First-principles data

MgNSc₂ in P6₃/mmc, biaxial ε∥ = -1.5%, (0001) plane by r²SCAN -> DOS within ~0.2 eV of EF 0.945 states/eV per atom, strain energy Es 6.150 meV atom⁻¹, average in-plane stress (tensile positive) -3.599 GPa
CuLi₂Sr in Cmcm by HSE -> Hill shear modulus 11.19 GPa, VRH Young's modulus 28.30 GPa, VRH Poisson's ratio 0.264, longitudinal wave velocity of the polycrystalline aggregate 3.576 km/s, shear sound speed (polycrystalline) 2.025 km/s, θD from the mean sound velocity 229.0 K